Computed values

| Crystal | Symmetry | Case | Functional | Remark | Result | expt. |
|---|---|---|---|---|---|---|
| Sr$_2$CoTiO$_6$ | P4/mmm | - | HSE | - | calculated spin-resolved band gap (one channel) 1.58 eV | - |
| tetradymite (Bi2Te2S) | R-3m | electrons | r2SCAN with spin–orbit coupling | The undoped crystal's own electrons and holes change the coefficient by 10 μV/K or more up to 10¹⁸ per cm³ at 300 K, up to 10¹⁹ at 600 K and up to 10¹⁹ at 900 K, and the second set's often at heavier doping and lower temperature too. Those values hang on the gap, and on giving electrons and holes the same relaxation time. r2SCAN usually makes a gap too narrow. HSE06 gives these bands a gap of 0.18 eV | S (600 K, doping 1e+18 cm⁻³) -87 uV/K | - |
| Pb2V2O5(SeO3)2 | P-1 | on the r2SCAN structure | G₀W₀@PBE | - | calculated E$_g$ (direct) 4.11 eV | - |
| Ga(IO$_3$)$_3$ | P6$_3$ | O self-interstitial (O$_{i}$), in equilibrium with the phases into which the crystal would decompose | r2SCAN with HSE06 band edges | - | defect formation energy of the +2 charge state for E$_F$ at the valence band edge -1.68 eV; defect formation energy of the +1 charge state for E$_F$ at the valence band edge -0.26 eV | - |
| IrPt | P4/nmm | Mössbauer hyperfine parameters of 193Ir | r²SCAN | - | Mössbauer quadrupole splitting of iridium -0.35 mm/s; EFG V$_{zz}$ (Ir) -2.25 ×10²¹ V/m²; asymmetry parameter of the electric field gradient at Ir 0.00 | - |
| Bi$_2$Ir$_2$O$_7$ | Fd-3m | - | r²SCAN | - | EFG V$_{zz}$ (Bi) -7.29 ×10²¹ V/m²; magnitude of e²qQ/h at the Bi site 74.4 MHz; highest nuclear quadrupole resonance frequency of bismuth 12.4 MHz; EFG V$_{zz}$ (Ir) -13.5 ×10²¹ V/m²; asymmetry parameter of the electric field gradient at Ir 0.00 | - |
| Cr$_3$Mn$_3$B$_4$ | Amm2 | - | r2SCAN with spin–orbit coupling | - | magnetocrystalline anisotropy K 0.078 MJ/m³; magnetocrystalline anisotropy energy 0.014 meV per magnetic atom; magnetic anisotropy field H$_K$ 0.21 T; dimensionless magnetic hardness (κ) 0.34; upper limit of the energy product 119 kJ/m³ | - |
| Ca2La2N3 | C2/m | - | r²SCAN | - | EFG V$_{zz}$ (Ca) -3.18 ×10²¹ V/m²; asymmetry parameter of the electric field gradient at Ca 0.23; magnitude of e²qQ/h at the Ca site 3.14 MHz; highest nuclear quadrupole resonance frequency of calcium 0.668 MHz; EFG V$_{zz}$ (La) 16.6 ×10²¹ V/m²; asymmetry parameter of the electric field gradient at La 0.08 | - |
| rutile SnO2 | P42/mnm | Cl on O's site | r2SCAN with HSE06 band edges | further charges may be stable | (+/0) thermodynamic transition level above the valence band edge 2.81 eV | SnO2 (rutile, P42/mnm): defect level below the conduction band 0.12 eV (for Cl, donor) |
| Cu6SnWS8 | F-43m | neutral Sn vacancy, Sn-rich | r²SCAN | - | unrelaxed defect formation energy 4.40 eV | - |
| SrHfO3 | Pnma | interstitial Hf | HSE | further charges may be stable | (4+/2+) thermodynamic transition level above the valence band edge 4.29 eV; (4+/2+) thermodynamic transition level below the conduction band edge 1.57 eV; (2+/0) thermodynamic transition level above the valence band edge 4.91 eV; (2+/0) thermodynamic transition level below the conduction band edge 0.95 eV; (0/-) thermodynamic transition level above the valence band edge 5.56 eV; (0/-) thermodynamic transition level below the conduction band edge 0.29 eV | - |
| CdBeTe$_2$ | Pmn2$_1$ | - | HSE06 with spin–orbit coupling | - | electrical conductivity per relaxation time σ/τ of the undoped material at 900 K 9.8e-06 ×10¹⁸ per Ω m s | - |